- ordered Ga₀.₅Al₁.₅O₃ [R3̄, no. 148], R3̄ chemical order, 12% hetero-pairs: PBE+D3(BJ) (remark: doubtful: it includes the strain energy of another functional's geometry) energy relative to the R3 order 1.687 meV/atom